Relaxed structures from a DFT study of an adlayer of C2H5 on Al/Cu-terminated θ-CuAl2(101)

They can include metastable forms and reference structures, such as a clean host or a free molecule. Learned potentials proposed many of the starting structures, and made any amorphous part.

A slab (Al48C14Cu24H35), relaxed in rev-vdW-DF2 with the first 30 atoms held:
121
Lattice="12.0884 0 0 -3.0221 11.6434 0 0 0 25" pbc="T T F"
Al 3.979 2.763 6
Al 10.023 2.763 6
Al 0.957 6.644 6
Al 7.001 6.644 6
Al -2.065 10.525 6
Al 3.979 10.525 6
Cu 0 1.254 6.348
Cu 6.044 1.254 6.348
Cu 3.022 5.135 6.348
Cu 9.066 5.135 6.348
Cu 0 9.016 6.348
Cu 6.044 9.016 6.348
Al 0.957 3.626 6.696
Al 7.001 3.626 6.696
Al 3.979 7.507 6.696
Al 10.023 7.507 6.696
Al 0.957 11.388 6.696
Al 7.001 11.388 6.696
Al 2.065 1.235 7.896
Al 8.11 1.235 7.896
Al -0.957 5.116 7.896
Al 5.088 5.116 7.896
Al 2.065 8.997 7.896
Al 8.11 8.997 7.896
Cu 3.022 3.607 8.244
Cu 9.066 3.607 8.244
Cu 0 7.488 8.244
Cu 6.044 7.488 8.244
Cu 3.022 11.369 8.244
Cu 9.066 11.369 8.244
Al 5.045 2.075 8.598
Al 11.092 2.07 8.605
Al 2.041 5.965 8.621
Al 8.055 5.956 8.602
Al -1.007 9.839 8.581
Al 5.017 9.823 8.586
Al 6.985 11.341 9.634
Al 0.965 3.584 9.668
Al 7.017 3.568 9.691
Al 4.016 7.5 9.734
Al 10.02 7.472 9.684
Al 0.986 11.324 9.689
Cu 8.943 9.809 10.134
Cu 2.936 2.028 10.155
Cu 8.992 2.037 10.152
Cu -0.106 5.914 10.16
Cu 5.949 5.933 10.154
Cu 2.966 9.794 10.272
Al 7.009 0.384 10.537
Al 0.904 0.486 10.479
Al 3.925 4.324 10.45
Al 9.962 4.336 10.484
Al 0.882 8.217 10.459
Al 6.782 8.33 10.559
Al 5.018 1.908 11.547
Al 7.994 5.852 11.543
Al -1.088 9.722 11.492
Al 11.037 1.919 11.637
Al 1.921 5.74 11.609
Cu 6 4.192 11.842
Cu 3.016 0.322 11.869
Cu 9.076 0.349 11.867
Cu -0.06 4.191 11.879
Cu 2.904 8.001 11.894
Cu 8.986 8.114 11.862
Al 4.883 9.727 12.096
Al 1.647 2.54 12.314
Al 7.68 2.47 12.317
Al 4.543 6.259 12.289
Al -1.472 6.356 12.294
Al 7.669 10.298 12.293
Al 1.461 10.105 12.402
H 9.08 8.979 14.122
C 4.779 9.366 14.102
C 8.359 9.818 14.135
C 2.369 2.289 14.181
H 3.306 2.88 14.178
H 5.577 4.739 14.172
C 5.11 5.744 14.16
C -0.918 6.047 14.208
H -2.269 11.456 14.191
C 7.967 2.7 14.305
H 10.078 3.294 14.326
H -0.464 5.044 14.309
H 5.652 8.724 14.314
C 1.441 9.472 14.33
H 2.689 1.245 14.351
H 5.919 6.442 14.442
H -0.092 6.76 14.39
H 1.754 8.413 14.369
H 3.906 8.763 14.384
H 7.549 3.695 14.54
H -0.728 9.145 14.451
H 9.803 1.581 14.667
H 7.498 9.457 14.72
H 5.746 11.221 14.745
H 3.984 11.309 14.736
H 7.305 1.966 14.796
C 9.397 2.59 14.832
C 9 11.041 14.8
H 11.285 0.201 14.94
H 3.13 5.122 14.871
H 2.21 10.043 14.872
H 9.195 5.552 15.027
C 0.081 9.646 15.007
C 4.833 10.639 14.951
H -0.193 10.709 15.084
H 1.17 3.818 15.191
C 3.958 5.78 15.174
C 10.045 6.221 15.235
H 9.653 7.249 15.237
H 0.487 2.189 15.306
C 1.432 2.754 15.301
H 3.544 6.795 15.275
H -2.669 10.798 15.791
H 9.455 2.801 15.914
H 0.079 9.227 16.028
H 4.813 10.42 16.034
H 4.288 5.454 16.174
H 1.896 2.63 16.295
H 10.394 5.997 16.257

A slab (Al48C14Cu24H35), relaxed in rev-vdW-DF2 with the first 30 atoms held:
121
Lattice="12.0884 0 0 -3.0221 11.6434 0 0 0 25" pbc="T T F"
Al 3.979 2.763 6
Al 10.023 2.763 6
Al 0.957 6.644 6
Al 7.001 6.644 6
Al -2.065 10.525 6
Al 3.979 10.525 6
Cu 0 1.254 6.348
Cu 6.044 1.254 6.348
Cu 3.022 5.135 6.348
Cu 9.066 5.135 6.348
Cu 0 9.016 6.348
Cu 6.044 9.016 6.348
Al 0.957 3.626 6.696
Al 7.001 3.626 6.696
Al 3.979 7.507 6.696
Al 10.023 7.507 6.696
Al 0.957 11.388 6.696
Al 7.001 11.388 6.696
Al 2.065 1.235 7.896
Al 8.11 1.235 7.896
Al -0.957 5.116 7.896
Al 5.088 5.116 7.896
Al 2.065 8.997 7.896
Al 8.11 8.997 7.896
Cu 3.022 3.607 8.244
Cu 9.066 3.607 8.244
Cu 0 7.488 8.244
Cu 6.044 7.488 8.244
Cu 3.022 11.369 8.244
Cu 9.066 11.369 8.244
Al 5.042 2.073 8.589
Al 11.078 2.063 8.603
Al 2.037 5.96 8.616
Al 8.067 5.962 8.608
Al -1.006 9.84 8.58
Al 5.028 9.825 8.578
Al 6.983 11.344 9.64
Al 0.945 3.589 9.652
Al 7.013 3.573 9.693
Al 4.019 7.485 9.719
Al 10.013 7.479 9.725
Al 1 11.317 9.69
Cu 2.916 2.055 10.143
Cu 8.94 9.801 10.13
Cu 8.976 2.027 10.166
Cu -0.108 5.917 10.162
Cu 5.964 5.93 10.152
Cu 3.012 9.776 10.243
Al 3.941 4.34 10.442
Al 7.013 0.367 10.536
Al 0.855 0.494 10.475
Al 9.956 4.337 10.486
Al 0.905 8.195 10.477
Al 6.782 8.325 10.562
Al 5.006 1.934 11.494
Al -1.06 9.723 11.458
Al 11.014 1.927 11.649
Al 1.928 5.74 11.608
Al 8.008 5.856 11.557
Cu 2.961 0.339 11.802
Cu 9.073 0.337 11.905
Cu -0.058 4.185 11.865
Cu 6.018 4.209 11.874
Cu 2.915 8.009 11.896
Cu 8.997 8.139 11.924
Al 4.893 9.716 12.181
Al 7.605 2.419 12.308
Al 1.618 2.518 12.317
Al 4.551 6.27 12.281
Al -1.451 6.363 12.308
Al 1.561 10.199 12.285
Al 7.664 10.287 12.275
H 8.993 8.576 13.946
C 8.418 9.532 14.008
H 5.591 4.618 14.092
C 5.127 5.627 14.117
H -1.913 10.839 14.133
C 2.207 2.176 14.216
C -0.788 6.076 14.193
H 0.209 6.551 14.219
C 4.799 9.261 14.177
C 8.034 2.261 14.272
H 3.189 2.674 14.32
H 9.614 3.769 14.331
H -0.599 4.995 14.323
H 5.54 8.446 14.28
C 1.55 10.413 14.289
H 2.402 1.101 14.37
H 5.936 6.302 14.448
H 3.833 8.801 14.44
H 8.699 1.404 14.456
H 0.935 11.302 14.509
H 7.536 9.258 14.607
H 2.574 10.671 14.594
H 8.003 4.414 14.69
C 9.287 10.569 14.73
H 7.076 2.03 14.772
C 8.66 3.54 14.832
H 3.129 4.987 14.765
H -0.002 8.949 14.755
H 1.641 8.307 14.893
H 8.73 11.502 14.913
H 6.098 10.851 14.955
C 3.961 5.617 15.117
C 1.024 9.204 15.063
H 4.382 11.188 15.147
H 0.222 2.232 15.153
H 1.082 3.777 15.202
C 5.127 10.379 15.172
C 1.218 2.687 15.273
H 9.394 6.21 15.281
C -1.665 6.593 15.339
H 3.558 6.63 15.268
H -1.726 7.691 15.337
H -2.441 10.198 15.705
H 8.87 3.455 15.912
H 4.273 5.23 16.102
H 1.002 9.392 16.151
H 5.165 10.003 16.21
H 1.564 2.461 16.296
H -1.258 6.293 16.32

A slab (Al48C14Cu24H35), relaxed in rev-vdW-DF2 with the first 30 atoms held:
121
Lattice="12.0884 0 0 -3.0221 11.6434 0 0 0 25" pbc="T T F"
Al 3.979 2.763 6
Al 10.023 2.763 6
Al 0.957 6.644 6
Al 7.001 6.644 6
Al -2.065 10.525 6
Al 3.979 10.525 6
Cu 0 1.254 6.348
Cu 6.044 1.254 6.348
Cu 3.022 5.135 6.348
Cu 9.066 5.135 6.348
Cu 0 9.016 6.348
Cu 6.044 9.016 6.348
Al 0.957 3.626 6.696
Al 7.001 3.626 6.696
Al 3.979 7.507 6.696
Al 10.023 7.507 6.696
Al 0.957 11.388 6.696
Al 7.001 11.388 6.696
Al 2.065 1.235 7.896
Al 8.11 1.235 7.896
Al -0.957 5.116 7.896
Al 5.088 5.116 7.896
Al 2.065 8.997 7.896
Al 8.11 8.997 7.896
Cu 3.022 3.607 8.244
Cu 9.066 3.607 8.244
Cu 0 7.488 8.244
Cu 6.044 7.488 8.244
Cu 3.022 11.369 8.244
Cu 9.066 11.369 8.244
Al 5.043 2.069 8.601
Al 11.085 2.065 8.597
Al 2.037 5.963 8.625
Al 8.061 5.959 8.603
Al -1.006 9.841 8.579
Al 5.028 9.829 8.582
Al 6.989 11.342 9.638
Al 0.952 3.587 9.661
Al 7.013 3.573 9.685
Al 4.019 7.495 9.725
Al 10.013 7.474 9.711
Al 0.995 11.317 9.694
Cu 2.932 2.051 10.146
Cu 8.941 9.796 10.134
Cu 8.983 2.028 10.154
Cu -0.114 5.918 10.17
Cu 5.955 5.926 10.15
Cu 3 9.793 10.254
Al 7.014 0.391 10.543
Al 0.887 0.484 10.467
Al 3.934 4.334 10.454
Al 9.959 4.331 10.469
Al 0.892 8.206 10.473
Al 6.795 8.317 10.557
Al 5.026 1.932 11.542
Al -1.068 9.723 11.461
Al 11.042 1.92 11.609
Al 1.917 5.747 11.622
Al 7.988 5.839 11.551
Cu 2.986 0.342 11.82
Cu 9.083 0.339 11.887
Cu -0.056 4.184 11.875
Cu 6.013 4.204 11.876
Cu 2.901 8.017 11.89
Cu 9.011 8.118 11.912
Al 4.893 9.716 12.13
Al 1.641 2.531 12.31
Al 7.695 2.516 12.311
Al -1.508 6.292 12.322
Al 4.543 6.282 12.273
Al 1.524 10.169 12.331
Al 7.663 10.276 12.281
H 8.97 8.643 14.003
C 8.401 9.6 14.049
H 5.549 4.706 14.113
C 5.093 5.716 14.133
C 4.734 9.321 14.133
H -1.932 10.915 14.117
C 2.279 2.224 14.199
C 8.427 2.44 14.189
H 9.205 3.228 14.178
H -0.901 4.63 14.226
C -1.121 5.714 14.223
H 8.969 1.493 14.342
H 3.241 2.767 14.264
H 5.52 8.573 14.338
C 1.357 10.14 14.348
H 2.531 1.161 14.364
H 5.909 6.391 14.448
H 3.786 8.817 14.38
H -0.187 6.207 14.538
H -0.238 8.641 14.458
H 0.719 11 14.611
H 1.388 7.975 14.682
H 7.516 9.355 14.659
C 9.274 10.66 14.73
H 3.096 5.096 14.797
H 2.34 10.34 14.795
H 4.214 11.351 14.797
H 8.866 5.593 14.868
C 0.751 8.848 14.902
H 5.933 10.979 14.91
H 8.716 11.597 14.89
C 4.928 10.546 15.033
C 3.934 5.724 15.138
H 0.326 2.202 15.201
H 1.105 3.79 15.182
C 9.828 6.009 15.209
H 6.592 1.956 15.296
C 1.3 2.71 15.275
C 7.425 2.677 15.323
H 6.985 3.683 15.268
H 3.538 6.74 15.284
H 9.682 7.092 15.344
H -2.442 10.321 15.712
H 0.613 8.895 15.996
H 4.248 5.343 16.124
H 4.802 10.298 16.103
H 10.036 5.579 16.204
H 1.691 2.529 16.291
H 7.906 2.583 16.312

A slab (Al48C18Cu24H45), relaxed in rev-vdW-DF2 with the first 30 atoms held:
135
Lattice="12.0884 0 0 -3.0221 11.6434 0 0 0 25" pbc="T T F"
Al 3.979 2.763 6
Al 10.023 2.763 6
Al 0.957 6.644 6
Al 7.001 6.644 6
Al -2.065 10.525 6
Al 3.979 10.525 6
Cu 0 1.254 6.348
Cu 6.044 1.254 6.348
Cu 3.022 5.135 6.348
Cu 9.066 5.135 6.348
Cu 0 9.016 6.348
Cu 6.044 9.016 6.348
Al 0.957 3.626 6.696
Al 7.001 3.626 6.696
Al 3.979 7.507 6.696
Al 10.023 7.507 6.696
Al 0.957 11.388 6.696
Al 7.001 11.388 6.696
Al 2.065 1.235 7.896
Al 8.11 1.235 7.896
Al -0.957 5.116 7.896
Al 5.088 5.116 7.896
Al 2.065 8.997 7.896
Al 8.11 8.997 7.896
Cu 3.022 3.607 8.244
Cu 9.066 3.607 8.244
Cu 0 7.488 8.244
Cu 6.044 7.488 8.244
Cu 3.022 11.369 8.244
Cu 9.066 11.369 8.244
Al 5.039 2.093 8.555
Al 11.091 2.079 8.587
Al 2.025 5.96 8.587
Al 8.061 5.974 8.556
Al 5.047 9.842 8.587
Al -1.005 9.855 8.555
Al 0.969 3.605 9.666
Al 7.026 3.557 9.691
Al 10.048 7.438 9.691
Al 3.991 7.486 9.666
Al 0.982 11.319 9.691
Al 7.013 11.367 9.666
Cu 2.898 2.042 10.112
Cu 5.919 5.923 10.112
Cu 8.942 9.804 10.112
Cu 9.024 2.012 10.238
Cu -0.043 5.893 10.238
Cu 2.98 9.774 10.238
Al 6.966 0.354 10.516
Al 9.988 4.235 10.515
Al 0.922 8.117 10.515
Al 0.7 0.541 10.55
Al 3.721 4.423 10.551
Al 6.743 8.304 10.551
Al 4.988 1.963 11.369
Al 8.01 5.844 11.369
Al -1.056 9.726 11.368
Cu 2.928 0.325 11.795
Cu 5.949 4.205 11.794
Cu 8.971 8.086 11.795
Cu 8.989 0.256 11.872
Cu -0.077 4.137 11.872
Cu 2.945 8.018 11.872
Al 10.9 1.924 12.187
Al 1.833 5.806 12.192
Al 4.854 9.688 12.191
Al 7.511 2.335 12.31
Al 1.582 2.465 12.276
Al -1.555 6.215 12.31
Al 4.604 6.346 12.278
Al 1.468 10.097 12.31
Al 7.625 10.225 12.276
H 3.272 1.066 13.739
H 6.294 4.952 13.744
H 9.317 8.826 13.738
H 3.482 2.788 13.804
H 6.506 6.674 13.802
H -2.563 10.547 13.803
C 2.699 2.012 13.913
C 5.722 5.899 13.915
C 8.742 9.77 13.912
C 10.861 1.542 14.191
C 1.796 5.426 14.197
C 4.815 9.308 14.195
H 11.766 0.927 14.341
C 7.508 2.432 14.328
H 2.704 4.813 14.346
C -1.558 6.313 14.328
H 5.721 8.693 14.344
C 1.464 10.195 14.328
H 10.02 0.886 14.457
H 0.958 4.766 14.463
H 3.975 8.649 14.46
H 7.958 3.407 14.574
H -1.111 7.29 14.573
H 1.912 11.172 14.574
H 5.633 1.369 14.734
H 8.193 1.67 14.723
H 5.462 3.124 14.705
H 8.659 5.244 14.736
H -0.871 5.553 14.723
H 8.482 6.998 14.704
H -0.408 9.128 14.733
H 2.15 9.435 14.723
H -0.584 10.882 14.703
H -0.309 3.377 14.923
H 2.71 7.261 14.934
H 5.733 11.14 14.936
C 6.14 2.31 14.998
H 10.015 3.399 14.987
C 9.163 6.187 14.999
H 0.946 7.279 14.997
C 0.096 10.07 14.997
H 3.969 11.161 14.999
C 10.894 2.756 15.119
C 1.827 6.637 15.127
C 4.848 10.517 15.128
C 2.182 1.981 15.352
C 5.208 5.873 15.356
C 8.226 9.738 15.351
H 1.401 1.221 15.502
H 4.428 5.114 15.511
H 7.445 8.979 15.501
H 1.759 2.951 15.648
H 4.786 6.844 15.649
H 7.804 10.708 15.648
H 3.002 1.749 16.054
H 6.228 2.335 16.099
H 6.03 5.645 16.057
H 9.251 6.215 16.099
H 9.046 9.505 16.052
H 0.183 10.096 16.098
H 10.93 2.46 16.183
H 1.862 6.34 16.191
H 4.883 10.218 16.191

A slab (Al48C18Cu24H45), relaxed in rev-vdW-DF2 with the first 30 atoms held:
135
Lattice="12.0884 0 0 -3.0221 11.6434 0 0 0 25" pbc="T T F"
Al 3.979 2.763 6
Al 10.023 2.763 6
Al 0.957 6.644 6
Al 7.001 6.644 6
Al -2.065 10.525 6
Al 3.979 10.525 6
Cu 0 1.254 6.348
Cu 6.044 1.254 6.348
Cu 3.022 5.135 6.348
Cu 9.066 5.135 6.348
Cu 0 9.016 6.348
Cu 6.044 9.016 6.348
Al 0.957 3.626 6.696
Al 7.001 3.626 6.696
Al 3.979 7.507 6.696
Al 10.023 7.507 6.696
Al 0.957 11.388 6.696
Al 7.001 11.388 6.696
Al 2.065 1.235 7.896
Al 8.11 1.235 7.896
Al -0.957 5.116 7.896
Al 5.088 5.116 7.896
Al 2.065 8.997 7.896
Al 8.11 8.997 7.896
Cu 3.022 3.607 8.244
Cu 9.066 3.607 8.244
Cu 0 7.488 8.244
Cu 6.044 7.488 8.244
Cu 3.022 11.369 8.244
Cu 9.066 11.369 8.244
Al 5.038 2.092 8.555
Al 11.09 2.078 8.587
Al 2.024 5.96 8.588
Al 8.06 5.973 8.555
Al 5.046 9.841 8.587
Al -1.006 9.854 8.555
Al 0.969 3.604 9.666
Al 7.025 3.554 9.692
Al 10.048 7.435 9.692
Al 3.992 7.485 9.668
Al 0.981 11.316 9.693
Al 7.014 11.366 9.667
Cu 2.895 2.038 10.112
Cu 5.917 5.919 10.112
Cu 8.94 9.8 10.112
Cu 9.022 2.007 10.24
Cu -0.044 5.889 10.24
Cu 2.978 9.769 10.24
Al 6.964 0.35 10.514
Al 0.699 0.535 10.548
Al 9.986 4.232 10.514
Al 3.72 4.416 10.549
Al 0.919 8.114 10.514
Al 6.744 8.296 10.548
Al 4.986 1.96 11.367
Al 8.008 5.842 11.368
Al -1.058 9.723 11.368
Cu 2.929 0.321 11.798
Cu 5.951 4.202 11.797
Cu 8.974 8.083 11.798
Cu 8.983 0.247 11.872
Cu -0.082 4.129 11.872
Cu 2.939 8.009 11.873
Al 10.893 1.918 12.186
Al 1.826 5.799 12.191
Al 4.849 9.678 12.187
Al 7.506 2.325 12.311
Al 1.57 2.45 12.275
Al -1.56 6.207 12.311
Al 4.593 6.33 12.275
Al 1.463 10.088 12.31
Al 7.615 10.212 12.274
H 3.264 1.042 13.734
H 6.29 4.926 13.733
H 9.311 8.808 13.734
H 3.466 2.763 13.81
H 6.491 6.647 13.806
H -2.577 10.53 13.806
C 2.685 1.983 13.909
C 5.711 5.867 13.909
C 8.732 9.75 13.909
C 10.84 1.516 14.187
C 1.78 5.395 14.191
C 4.8 9.277 14.188
H 11.743 0.898 14.333
C 7.489 2.399 14.33
H 2.686 4.779 14.334
C -1.573 6.278 14.33
H 5.705 8.661 14.335
C 1.448 10.158 14.329
H 9.997 0.857 14.441
H 0.94 4.734 14.447
H 3.959 8.616 14.444
H 7.94 3.37 14.592
H -1.121 7.248 14.592
H 1.898 11.129 14.594
H 5.612 1.333 14.708
H 8.168 1.631 14.722
H 5.439 3.087 14.686
H 8.636 5.216 14.706
H -0.895 5.508 14.719
H 8.468 6.971 14.693
H -0.429 9.091 14.703
H 2.128 9.389 14.719
H -0.601 10.846 14.691
H -0.334 3.343 14.944
H 2.691 7.225 14.95
H 5.714 11.104 14.948
C 6.114 2.273 14.984
H 9.99 3.36 15.009
C 9.141 6.153 14.986
H 0.927 7.233 15.023
C 0.073 10.029 14.984
H 3.95 11.123 15.003
C 10.871 2.717 15.131
C 1.811 6.594 15.139
C 4.829 10.479 15.131
C 2.162 1.94 15.347
C 5.192 5.826 15.347
C 8.211 9.71 15.347
H 1.383 1.177 15.488
H 4.415 5.061 15.492
H 7.433 8.947 15.491
H 1.735 2.907 15.647
H 4.765 6.792 15.647
H 7.785 10.677 15.646
H 6.012 5.592 16.049
H 9.03 9.476 16.049
H 2.98 1.706 16.05
H 6.188 2.292 16.086
H 9.217 6.166 16.087
H 0.149 10.042 16.085
H 10.907 2.407 16.191
H 1.854 6.281 16.198
H 4.86 10.171 16.192

A slab (Al48C18Cu24H45), relaxed in rev-vdW-DF2 with the first 30 atoms held:
135
Lattice="12.0884 0 0 -3.0221 11.6434 0 0 0 25" pbc="T T F"
Al 3.979 2.763 6
Al 10.023 2.763 6
Al 0.957 6.644 6
Al 7.001 6.644 6
Al -2.065 10.525 6
Al 3.979 10.525 6
Cu 0 1.254 6.348
Cu 6.044 1.254 6.348
Cu 3.022 5.135 6.348
Cu 9.066 5.135 6.348
Cu 0 9.016 6.348
Cu 6.044 9.016 6.348
Al 0.957 3.626 6.696
Al 7.001 3.626 6.696
Al 3.979 7.507 6.696
Al 10.023 7.507 6.696
Al 0.957 11.388 6.696
Al 7.001 11.388 6.696
Al 2.065 1.235 7.896
Al 8.11 1.235 7.896
Al -0.957 5.116 7.896
Al 5.088 5.116 7.896
Al 2.065 8.997 7.896
Al 8.11 8.997 7.896
Cu 3.022 3.607 8.244
Cu 9.066 3.607 8.244
Cu 0 7.488 8.244
Cu 6.044 7.488 8.244
Cu 3.022 11.369 8.244
Cu 9.066 11.369 8.244
Al 5.04 2.093 8.555
Al 11.091 2.078 8.587
Al 2.025 5.96 8.587
Al 8.062 5.974 8.555
Al 5.047 9.841 8.587
Al -1.004 9.855 8.555
Al 0.97 3.603 9.666
Al 7.027 3.555 9.693
Al 10.049 7.436 9.693
Al 3.992 7.484 9.666
Al 0.983 11.317 9.693
Al 7.014 11.365 9.666
Cu 2.899 2.04 10.112
Cu 5.921 5.921 10.112
Cu 8.943 9.802 10.112
Cu 9.025 2.008 10.239
Cu -0.041 5.889 10.239
Cu 2.98 9.77 10.239
Al 6.968 0.35 10.515
Al 0.702 0.538 10.55
Al 9.99 4.231 10.515
Al 3.724 4.419 10.55
Al 0.924 8.112 10.515
Al 6.746 8.301 10.55
Al 4.991 1.963 11.366
Al 8.013 5.844 11.366
Al -1.053 9.725 11.366
Cu 2.931 0.323 11.797
Cu 5.953 4.204 11.797
Cu 8.975 8.085 11.798
Cu 8.99 0.25 11.872
Cu -0.076 4.131 11.872
Cu 2.946 8.012 11.872
Al 10.9 1.919 12.192
Al 1.834 5.8 12.192
Al 4.856 9.681 12.192
Al 7.512 2.328 12.309
Al 1.582 2.457 12.276
Al -1.555 6.209 12.309
Al 4.604 6.339 12.276
Al 1.467 10.09 12.309
Al 7.626 10.22 12.277
H 3.283 1.054 13.732
H 6.306 4.936 13.732
H 9.327 8.817 13.733
H 3.485 2.776 13.799
H 6.507 6.658 13.8
H -2.559 10.538 13.8
C 2.705 1.996 13.908
C 5.727 5.878 13.908
C 8.749 9.759 13.908
C 10.865 1.529 14.195
C 1.799 5.41 14.195
C 4.821 9.291 14.195
H 11.772 0.914 14.338
C 7.512 2.417 14.326
H 2.706 4.796 14.338
C -1.555 6.299 14.326
H 5.728 8.676 14.338
C 1.468 10.18 14.327
H 10.027 0.87 14.459
H 0.96 4.75 14.458
H 3.982 8.632 14.459
H 7.964 3.392 14.573
H -1.103 7.274 14.573
H 1.92 11.154 14.573
H 5.644 1.35 14.741
H 8.196 1.654 14.718
H 5.462 3.103 14.695
H 8.666 5.231 14.741
H -0.87 5.536 14.718
H 8.484 6.983 14.695
H -0.4 9.112 14.743
H 2.152 9.417 14.718
H -0.582 10.865 14.695
H -0.306 3.362 14.936
H 2.714 7.243 14.938
H 5.737 11.124 14.936
C 6.144 2.296 14.997
H 10.019 3.376 15.013
C 9.166 6.176 14.998
H 0.951 7.257 15.011
C 0.1 10.058 14.998
H 3.974 11.137 15.014
C 10.902 2.735 15.132
C 1.833 6.616 15.132
C 4.857 10.497 15.132
C 2.192 1.96 15.348
C 5.214 5.842 15.349
C 8.235 9.723 15.349
H 1.413 1.198 15.498
H 4.436 5.079 15.498
H 7.456 8.96 15.498
H 1.768 2.928 15.647
H 4.789 6.81 15.647
H 7.811 10.691 15.647
H 3.014 1.727 16.047
H 6.036 5.61 16.047
H 9.057 9.49 16.048
H 6.231 2.332 16.098
H 9.253 6.213 16.098
H 0.187 10.096 16.098
H 10.947 2.431 16.194
H 1.876 6.312 16.194
H 4.902 10.193 16.194

A slab (Al48C20Cu24H50), relaxed in rev-vdW-DF2 with the first 30 atoms held:
142
Lattice="12.0884 0 0 -3.0221 11.6434 0 0 0 25" pbc="T T F"
Al 3.979 2.763 6
Al 10.023 2.763 6
Al 0.957 6.644 6
Al 7.001 6.644 6
Al -2.065 10.525 6
Al 3.979 10.525 6
Cu 0 1.254 6.348
Cu 6.044 1.254 6.348
Cu 3.022 5.135 6.348
Cu 9.066 5.135 6.348
Cu 0 9.016 6.348
Cu 6.044 9.016 6.348
Al 0.957 3.626 6.696
Al 7.001 3.626 6.696
Al 3.979 7.507 6.696
Al 10.023 7.507 6.696
Al 0.957 11.388 6.696
Al 7.001 11.388 6.696
Al 2.065 1.235 7.896
Al 8.11 1.235 7.896
Al -0.957 5.116 7.896
Al 5.088 5.116 7.896
Al 2.065 8.997 7.896
Al 8.11 8.997 7.896
Cu 3.022 3.607 8.244
Cu 9.066 3.607 8.244
Cu 0 7.488 8.244
Cu 6.044 7.488 8.244
Cu 3.022 11.369 8.244
Cu 9.066 11.369 8.244
Al 5.082 2.113 8.537
Al 2.045 5.988 8.55
Al 11.092 2.091 8.601
Al 8.021 5.92 8.571
Al -1.032 9.839 8.574
Al 5.037 9.838 8.575
Al 9.969 7.461 9.572
Al 0.959 11.338 9.599
Al 0.954 3.591 9.683
Al 7.071 3.584 9.743
Al 7.053 11.317 9.697
Al 3.979 7.458 9.794
Cu 2.927 2.008 10.129
Cu -0.134 5.978 10.095
Cu 9.081 2.045 10.243
Cu 2.871 9.801 10.164
Cu 5.977 5.886 10.257
Cu 9.043 9.801 10.254
Al 6.992 0.428 10.42
Al 3.904 4.308 10.463
Al 7.011 8.089 10.474
Al 0.738 0.489 10.592
Al 9.851 4.439 10.614
Al 0.701 8.414 10.597
Al 5.031 1.945 11.345
Al 1.978 5.937 11.325
Al 4.988 9.64 11.429
Cu 2.912 0.18 11.723
Cu 9.053 0.22 11.828
Cu -0.031 4.309 11.807
Cu 9.041 7.973 11.82
Cu 5.96 4.133 11.889
Al 10.96 2.044 12.031
Cu 2.948 8.153 11.968
Al 7.965 5.779 12.14
Al 1.62 2.509 12.21
Al 7.568 2.327 12.323
Al -1.116 6.671 12.312
Al -1.288 9.658 12.291
Al 4.454 6.127 12.439
Al 7.492 9.96 12.375
Al 1.769 10.242 12.517
H 3.553 0.698 13.578
H 5.273 0.941 13.57
H -0.015 4.634 13.673
C 4.513 0.18 13.819
H 3.486 2.818 13.839
C -0.622 5.55 13.931
H 7.096 0.544 14.012
C 11.023 1.553 14.015
C 2.403 2.957 14.011
H 2.266 4.051 14.033
C 2.421 8.848 13.991
H 10.479 0.601 14.118
C 7.431 5.684 14.098
H 6.665 6.481 14.104
H 2.366 7.755 14.067
H 6.495 8.531 14.118
H -0.014 1.273 14.199
C 7.642 1.486 14.172
H 10.493 5.122 14.202
C -1.602 10.315 14.199
H -2.64 10.687 14.164
H 6.86 4.759 14.272
C 7.329 9.24 14.266
H -0.994 11.221 14.33
H 8.667 1.178 14.399
H 2.966 5.895 14.383
C 4.065 5.992 14.446
H 4.552 8.848 14.406
H 8.208 8.61 14.459
H 1.482 9.146 14.497
H 3.841 10.433 14.562
C 3.647 9.367 14.744
H 9.623 3.054 14.801
H 4.247 7.005 14.828
H 0.998 6.64 14.955
C 10.548 2.535 15.087
H 4.66 3.972 15.086
H 9.092 6.73 15.081
H 5.987 2.477 15.205
C 0.052 6.129 15.18
H -0.795 3.317 15.276
C 8.377 5.917 15.277
H 6.163 10.771 15.328
C 1.473 11.617 15.344
H 1.972 1.284 15.386
C 7.043 2.226 15.37
C 2 2.383 15.369
H -2.065 8.516 15.355
C -1.425 9.407 15.412
C 4.582 4.992 15.48
H 8.965 5.021 15.523
H -0.39 9.043 15.51
C 7.04 10.122 15.482
H 7.57 3.165 15.589
H 1.007 2.732 15.678
H -0.601 6.857 15.676
H 7.891 10.774 15.733
H 0.745 10.859 15.659
H 2.453 11.315 15.727
H 3.565 9.226 15.837
H 4.227 0.91 15.855
H 0.277 5.336 15.915
H 5.567 5.277 15.866
H 10.353 2.031 16.051
H 2.707 2.705 16.152
H 7.818 6.19 16.191
H 7.095 1.606 16.283
H 3.894 4.954 16.343
H 6.834 9.501 16.372
H -1.675 9.927 16.355
